A sheet of SnSe2 was studied in PBE+D3(BJ), where its ionization potential (IP) equals 5.96 eV. Mo3Nb (P4/mmm) was studied in DFT-PBE, where its ρ_calc equals 9.714 g cm⁻³, its mean NN distance equals 2.755 Å, its a equals 3.190 Å, its unit-cell edge length c equals 6.394 Å and its mean Nb–neighbor distance (8 nearest neighbors) equals 2.785 Å. ordered Ta0.5Nb0.5N (Imm2) (1/1 superlattice) was studied in DFT-PBEsol, where its heat of formation equals -1.34 eV/atom. AsSI (Pnma) was studied in vdW-DF-cx, where its volume equals 25.8 Å³/atom.